## m-zirconia, Zr self-interstitial (Zr_i), charge +1, spin 1/2, about C1 symmetry, nucleus: Zr with 7 O at 2.05 to 2.28 Å, 5.32 Å from the atom with the most spin
hybrid DFT (HSE06) results
remark: hardly checked against measurements for such a metal; much of the isotropic part may be the PAW potential's error; the isotropic part is numerically unsure by about 3 MHz; the orbital term is left out, and may be large; the isotropic part lacks core polarization
zirconium-91 principal hyperfine coupling (smallest in magnitude): -5.86 MHz
⁹¹Zr principal hyperfine coupling constant of intermediate magnitude: -6.00 MHz
A(⁹¹Zr) principal value (largest in magnitude): -7.41 MHz